DFT results

1. interstitial H atom in the vicinity of the a-Al2O3/a-InGa3Zn2O8 interface, on the a-InGa3Zn2O8 side, 3.0 Å from interface 2, bonds: 1 O at charge +1, 1 Ga and 1 In at charge -1: TASK (remark: one site in one model; one charge is only metastable; its depth differs with its charge; the same calculation in HSE06 missed its lab check) +1/0 trap level above the valence band edge of amorphous InGa3Zn2O8 5.88 eV
2. O vacancy with 2 added H atoms near the amorphous HfO2/amorphous InGa3Zn2O8 interface, z = 2.5 Å into amorphous InGa3Zn2O8, with z = 0 at interface 1: TASK (remark: one site in one model; one charge is only metastable; the glass itself may hold the carrier; includes a wider rearrangement of the stack; the same calculation in HSE06 missed its lab check) +2/0 trap level above the valence band edge of amorphous InGa3Zn2O8 3.08 eV